First-principles data

BaGe7N10 (Pc), (010) surface; r2SCAN+rVV10 (remark: a learned potential puts a cut that couldn't be used 0.27 J/m² lower); semilocal electron affinity: 3.07 eV; semilocal ionisation energy: 5.97 eV
Co2NbGa (Fm-3m), (111) surface; r2SCAN meta-GGA; surface energy: 2.7 J/m²
As3 Ca2 Pd4 (#119); DFT (PBEsol); net moment: 0.0 μB per atom
tritin tetroxide (Sn$_{3}$O$_{4}$) (#14); r2SCAN+rVV10; volume: 16 Å³ per atom
Pb2 Te5 (#1); r2SCAN+rVV10; energy of formation: -0.2 eV per atom
Fe3 Ni5 (#139); r2SCAN meta-GGA; energy of formation: -0.1 eV per atom
Al1 Pt2 Th1 (#194), (10$\bar{1}$2) surface plane; r2SCAN meta-GGA; surface energy: 1.4 J/m²
Rb2AgNbSe4 (Fddd); DD-RSH-CAM with spin-orbit coupling; computed excess of the least direct gap over the band gap by DD-RSH-CAM: 0.03 eV
Ca2 Ga1 Zn3 (#8); r2SCAN meta-GGA; bulk modulus: 53 GPa
Ti2Ni3Be (P63/mmc), (10-10) surface; r2SCAN meta-GGA; work function: 4.1 eV
Br2 Se1 Sr2 (#164), substitutional La on the Sr site (La$_\text{Sr}$); the study of a defect in HSE06 (with r2SCAN+rVV10's lattice and size correction); defect's acceptor level by HSE06, above the valence-band top: 4.31 eV; defect's deepest level by HSE06, from the nearer band edge: 0.60 eV; dopant donor level below the conduction-band bottom, by HSE06: 0.60 eV
Al1 C1 Ta3 (#63), Ru at infinite dilution; r2SCAN meta-GGA; heat of solution of Ru: 0.20 eV; heat of solution of Ru at saturation: 1.98 eV; change of volume by one atom of Ru: 0.4 Å³